At the PW6B95-D3(BJ)//ωB97X-D3(BJ) level, gaseous Ni(C2H5)Cl shows an energy of the triplet relative to the singlet of 9.3 kJ/mol.